Simulation summary

| compound | symmetry | system | method | remark | CBM depth below vacuum [eV] | experiment |
|---|---|---|---|---|---|---|
| MoSSe | P-3m1 | sheet, 3 layers | HSE06@PBE | doubtful | 3.5 | - |
| MgO | - | (001) slab, about 8 Å thick | HSE06@PBE | - | 1.3 | - |
| ZrTiO4 | P21212 | (010) surface, 10.3 Å film | WC | - | 3.8 | - |
| cubic CaCl$_{2}$(111) slab | Fm$\bar{3}$m | 3.8 Å film | DFT (PBEsol) | - | 2.3 | - |
| monoclinic ordered Sn$_{0.5}$Ge$_{0.5}$O$_{2}$(001) slab | P2$_{1}$/c | 7.4 Å film | RPBE | - | 6.2 | - |
| CaZnF4 | Cmmm | (010) surface, 3.5 Å film | PBE0@PBE | - | 2.2 | - |
| AgCl | P63mc | (10-10) surface, 7.3 Å film | DFT (PBEsol) | - | 4.8 | AgCl (Fm-3m): electron affinity 3 eV |
| YVO4 | I41/amd | (110) surface, 5.0 Å film | hybrid DFT (HSE06) | - | 3.9 | - |
| monoclinic ZnWO$_{4}$(001) slab | - | 5.0 Å film | DFT (PBE) | - | 3.9 | - |
| rhombohedral GaAlO$_{3}$(0001) slab | R$\bar{3}$ | 8.9 Å film | PBE+D3 | - | 3.2 | - |
| rhombohedral ordered YGa$_{0.5}$In$_{0.5}$N$_{2}$(11$\bar{2}$0) slab | R$\bar{3}$m | 8.4 Å film | DFT (r2SCAN) | - | 2.7 | - |
| Hf$_{2}$ZrS$_{6}$ | - | two-dimensional crystal | DFT (PBEsol) | - | 5.3 | - |
| tetragonal HfO$_{2}$(100) slab | - | 5.4 Å film | DFT (PBEsol) | - | 2.2 | HfO2 (phase not stated): electron affinity 2.7 eV |
| GeTe | - | (11$\bar{2}$0) slab, about 8 Å thick, with Cd for the outermost Ge | hybrid DFT (HSE06) | - | 4.2 | - |
| Ga2Al2N3As | Cm | (010) surface, 8.4 Å film | r2SCAN+SOC | - | 3.8 | - |
| KSbO3 | R-3 | (11-20) surface, 8.1 Å film | DFT (PBEsol) | - | 4.1 | - |